DFT results

NiFeGe₄ (space group I4/mcm) was studied in r2SCAN, where its density of states at the Fermi level equals 0.34 per eV per atom. CaAgAl (space group P-62m) was studied in r2SCAN, where its density of states at the Fermi level equals 0.47 per eV per atom. GaCuPt₂Sr (space group I4̄m2) was studied in r2SCAN, where its density of states at the Fermi level equals 0.40 per eV per atom. Within r2SCAN, α-Mn-type Re₂₄Zr₅ is found to have a density of states at the Fermi level of 0.79 per eV per atom. Sr5Mg19Si12 (space group P-62m) was studied in r2SCAN, where its density of states at the Fermi level equals 0.056 per eV per atom. AlZn₂Sc (space group P4/mmm) was studied in r2SCAN, where its density of states at the Fermi level equals 0.58 per eV per atom. Ti₂CP (space group P6₃/mmc) was studied in r2SCAN, where its density of states at the Fermi level equals 0.61 per eV per atom. Within r2SCAN, Ag₂S (space group P2₁2₁2₁) is found to have a density of states at the Fermi level of 0.017 per eV per atom.